Calculated properties

palladium diffusion along the CSL heterointerface of Cu(111) and β-phase Si$_3$N$_4$(0001) (surface cell ratio 9:1, misorientation 0°, ε1 = -0.3% and ε2 = -0.3% in Si$_3$N$_4$) was studied in RPBE (remark: the same calculation in r2SCAN missed its lab check; an idealized interface), where its migration barrier of the pair of substitutional Pd and a vacancy on Cu sites (along [-101]) equals 1.06 eV and its migration barrier of the pair of substitutional Pd and a vacancy on Cu sites (along [1-21]) equals 1.06 eV. Within LAK with a full core hole on r²SCAN geometries, an O atom (of a hydroxyl; neighbours Zn at 1.91 Å (which has 4 O), Ga at 2.03 Å (5 O); H at 0.974 Å; 0.97 Å from the defect) at interstitial H (charge +1; as a hydroxyl; nearest metals Zn at 2.4 Å, Zn at 2.5 Å, Ga at 2.6 Å, Zn at 2.7 Å and Ga at 3.0 Å) in a-GaZnO (Ga:Zn = 2:1) (remark: such values missed their lab check; a learned potential made the glass; includes a lasting rearrangement of the glass) is found to have a shift of the onset of the O K-edge absorption (relative to the same atom without the defect) of 1.36 eV and a shift of the centroid of the O K-edge absorption (relative to the same atom without the defect) of 0.58 eV. The etch step (*O)2SiF2 + SF4(g) → (*O)SiF3 + *OSF3 (SF4 breaking the Si-O back bond; once the site has reacted with 1 HF) on amorphous SiO$_2$ slab terminated with OH at an areal density of 4.1 nm⁻² (Si site with initial bond lengths Si-F 1.57, 1.58 Å and Si-O 1.59, 1.61 Å, breaking the 1.61 Å bond, 1.45 nm² cell) was studied in HSE06-D3(BJ)//r²SCAN+rVV10 (remark: r2SCAN+rVV10 missed its lab check on barriers; a higher saddle may lie on the way; a lower path may exist; one patch of a glass that a learned potential made; one site of one small amorphous model; the surface is metastable, as it has a lower form), where its activation barrier (from the adsorbed state) equals 0.83 eV, its transition-state energy (relative to the separated reactants) equals 0.25 eV and its reverse barrier equals 0.52 eV. Within r2SCAN, SiC (space group F-43m) (in compression along [110], other stresses relaxed) is found to have a true compressive stress (at 0.8% compressive strain) of 4.01 GPa, a true compressive stress (at 2% compressive strain) of 10.4 GPa, a true compressive stress (at 4% compressive strain) of 21.9 GPa, a true compressive stress (at 6% compressive strain) of 34.7 GPa, a true compressive stress (at 8% compressive strain) of 48.9 GPa and a true compressive stress (at 10% compressive strain) of 64.6 GPa. Within HSE06, the Au$_{i}$ defect in c-BAs (atoms exchanged with reservoirs of the pure elements) (remark: a lower state may be missing; not converged with the cell's size; not checked against measurements) is found to have a formation energy with Fermi level at valence band top (charge -1) of 9.27 eV. The etch step CH3Cl(g) → CH3 (on 1 As) + Cl (on 1 Ga) (CH3Cl breaking its C-Cl bond) on bare (110)-oriented GaAs substrate (simulation box with 1.35 nm² in-plane area) was studied in r²SCAN+rVV10, where its zero-point correction to the activation barrier (from the adsorbed state) equals -0.02 eV, its zero-point correction to the transition-state energy (relative to the separated reactants) equals 0.00 eV, its zero-point correction to the adsorption energy before reaction equals 0.02 eV and its zero-point correction to the reaction energy (from the separated reactants to the product) equals 0.00 eV. gaseous Ir(OH)2 (name: dihydroxoiridium) was studied in binary-encounter-Bethe (BEB) theory on G0W0 levels//ωB97X-D3(BJ) (remark: not checked against measurements; a ground state's spin is unsure; spin-contaminated), where its total electron-impact ionization cross section at 70 eV equals 11.0 Å², its total electron-impact ionization cross section at 100 eV equals 10.9 Å², its total electron-impact ionization cross section at 200 eV equals 8.95 Å², its total electron-impact ionization cross section at 500 eV equals 5.45 Å² and its total electron-impact ionization cross section at 1000 eV equals 3.35 Å². The Pt$_{i}$ defect in MgZn$_3$Se$_4$ (space group P$\bar{4}$3m) (ordered compound, μ$_i$ set to the pure elements) was studied in HSE06 (remark: a lower state may be missing; a hybrid suits this metal reservoir poorly; not checked against measurements), where its formation energy with Fermi level in mid gap equals 1.77 eV, its most stable charge with Fermi level in mid gap equals 0.00 e, its formation energy with Fermi level at valence band top (charge +2) equals 0.60 eV, its formation energy with Fermi level at valence band top (charge +1) equals 1.03 eV and its formation energy with Fermi level at valence band top (charge 0) equals 1.77 eV. gaseous Sn(OEt)4 (name: tetraethoxotin) was studied in ωB97M-V without VV10//ωB97X-D3(BJ), where its dipole moment equals 0.01 D. Within RPBE ΔSCF on r²SCAN+rVV10 geometries, a C atom (bonded to 2 H and C, and to 3 Mo of the surface; one of 2 alike) of intact adsorbed (2,4-dimethylpentadienyl)(ethylcyclopentadienyl)ruthenium on adsorbate-free Mo (110) facet (surface coverage 0.89 nm⁻²) (remark: its lab check passed, but had no case like this; partly dissociated, with a bond stretched by over 18%) is found to have a core-level C 1s binding energy (from the Fermi level, calibrated to one measured line) of 284.38 eV. Within RPBE//rev-vdW-DF2, the surface reaction (CH3)2NNH2_ads → CH3N(CH2)NH2_ads + H_ads on single-crystal Co(0001) (remark: not checked against measurements) is found to have a reaction energy (each species adsorbed separately) of 0.13 eV. Within DD-r²SCAN, the Se$_{C}$ defect in diamond (C) (net spin moment: 1 μB for charge +1, 0 μB for charge 0) is found to have a transition level above valence band (+1/0) of 4.08 eV and a transition level below conduction band (+1/0) of 1.50 eV. ferroelectric orthorhombic HfO$_2$ (space group Pca21) with 1.56% of the anion sites occupied by Se (Hf$_{32}$O$_{63}$Se supercell, zero stress) was studied in PBEsol (remark: not checked against measurements), where its lattice constant a equals 5.250 Å, its lattice constant b equals 5.043 Å and its lattice constant c equals 5.053 Å. Within r²SCAN ΔSCF on r²SCAN+rVV10 geometries, a C atom (bonded to 3 H and Si; one of 3 alike) of intact adsorbed SiMe3Cl on a-HfO$_2$ (6.7 F/nm²) (surface coverage 0.84 nm⁻²) (remark: its lab check passed, but had no case like this; one small patch, and a learned potential made the glass; the surface is metastable, as it has a lower form) is found to have a core-level C 1s binding energy (from the vacuum level of the adsorbate-free surface, calibrated to one measured line) of 290.46 eV. Within RPBE//r²SCAN+rVV10, the Rh(111) surface carrying 5.4 adsorbed fluorine atoms per nm², with no termination before adsorption (periodic surface cell, 0.75 nm² in area) (remark: r2SCAN+rVV10 missed its lab check on level shifts; r2SCAN+rVV10's magnetism here may be an artefact) is found to have a work function of 5.96 eV and a change in work function from the unmodified surface of 0.97 eV. Within r²SCAN+rVV10//rev-vdW-DF2, SiH$_3$SiH$_2$SiH$_2$ on CO-covered, Si-terminated Mo$_3$Si(110) (CO coverage 3.0 nm⁻²) (slab area 1.35 × 10⁻¹⁴ cm² per cell) (remark: the same calculation in rev-vdW-DF2 missed its lab check on clean surfaces) is found to have a formation energy (against SiH4(g) and H2(g)) of -2.00 eV.